Simulation summary

crystal	symmetry	system	method	remark	result
Fe3Ge	#221	Re_{Fe}, x_Re = 4.17%	DFT-PBEsol	-	electronic density of states near the Fermi level (within about 0.4 eV) 0.906 states/eV per atom; spin polarization ratio near the Fermi energy -46.32 %; net μ_spin per cell 50.36 Bohr magnetons; max. atomic spin moment ms 2.292 Bohr magnetons
TiMo3	Fm-3m	-	DFT-r2SCAN	-	ΔHf -0.1 eV/atom
Nb2CoNi3	P63/mmc	(10-10) surface, 4.1 Å film	DFT-PBEsol	-	electronic density of states near the Fermi level (within about 0.2 eV) 1.523 states/eV per atom; max. atomic spin moment ms 0.000 Bohr magnetons
Fr2PdBr6	Fm-3m	(111) surface, 12.4 Å film	BEEF-vdW	doubtful: it includes the strain energy of another functional's geometry	γ_surf 0.1 J m⁻²
(11-20)-oriented InMnVF6 surface	#149	8.2 Å thick film	HISS	-	electron affinity χ 3.0 eV
ZrPtSSe3	-	isolated sheet	DFT-r2SCAN	doubtful	ionization potential (IP) 5.7 eV
Ta3WMo2	#123	-	EAM (force field)	-	elastic constant C44 105.3 GPa; Hill-averaged Poisson ratio 0.320; longitudinal wave velocity of the polycrystalline aggregate 4.785 km/s; speed of sound (shear waves, polycrystal) 2.461 km/s; ΘD (elastic) 320.7 K
KNa2Au3P2	#166	-	DFT-PBEsol	-	B0 36 GPa